DFT results

At the PET-OMat-S (machine-learned potential) level, Ir2TiGa (space group #225) shows a volume per atom of 15 Å^3/atom.
As measured, V3Sn (cubic, Pm-3n) has a formation enthalpy of -66.9 kJ/mol, or -0.173 eV/atom (298 K). According to r2SCAN meta-GGA, V3Sn (space group #123) has a formation energy per atom of -0.1 eV atom⁻¹.
According to DFT (PBEsol), Cs2KCl3 (space group #164) has a polycrystalline shear modulus in the Voigt-Reuss-Hill approximation of 7.42 GPa, a Young's modulus (Voigt–Reuss–Hill average) of 19.21 GPa, a c11 of 24.19 GPa, a c12 of 9.11 GPa and a c13 of 12.83 GPa.
At the r2SCAN meta-GGA level, B8As7P (space group P3m1) shows an electron effective mass of 0.31 m_0.
At the GW (G0W0 from HSE06) level, NaAgF6 (space group R-3) (+2% uniaxial strain along [1-100]) shows a calculated smallest valence-to-conduction band gap at the same k-point of 6.081 eV.
According to DFT (PBEsol), CaMg2CdO4 (space group #65) (+1.5% biaxial strain parallel to (001)) (remark: doubtful: two programs disagree under PBEsol) has a lowest ω_opt(Γ) (< 0 if imaginary) of 47.09 cm-1.
According to HISS, TiOs2Pb (space group #225) has a lowest ω_opt(Γ) (< 0 if imaginary) of 175.8 cm-1.
According to r²SCAN+rVV10, CaPd2PSb (space group #107) has a volume per atom of 19 Å^3/atom.